trigonal Fe₂PtNi (space group P3m1, no. 156); SCAN; electronic density of states near the Fermi level (within about 0.2 eV) 0.904 states/eV per atom; mean carrier speed at the Fermi energy 3.277 10⁵ m/s; spin polarization near the Fermi level -65.49 %; largest atomic spin magnetic moment 3.020 μ_B
trigonal TaSi₃C₂Ge₂ (space group P3m1, no. 156); PBE; electronic density of states near the Fermi level (within about 0.2 eV) 0.409 states/eV per atom